| crystal | space group | functional | total magnetic moment per atom [μB/atom] |
|---|---|---|---|
| Ti₁₆Fe₁₅Sb | Fm3̄m, no. 225 | r2SCAN | 0.3 |